## AuBiO₂ (gold bismuth oxide) (P2₁/m, no. 11)
r²SCAN+D3(BJ) results
ΔE_f: -0.82 eV atom⁻¹